WMoO6 [Imma] was studied in PBE+U (remark: doubtful), where its hole mass (harmonic mean over directions) equals 1.633 m_e. Within DFT-LDA, ZnCO3 [R-3c] (on the lattice of CdCO3) (remark: doubtful) is found to have a hole mass (harmonic mean over directions) of 1.955 m_e. Within WC, SrTiO3 [R3m] (on the lattice of BaTiO3) is found to have a hole mass (harmonic mean over directions) of 1.419 m_e. Within AM05, Ga2Al3As5 [I-4m2, tetragonal] is found to have a hole mass (harmonic mean over directions) of 0.149 m_e.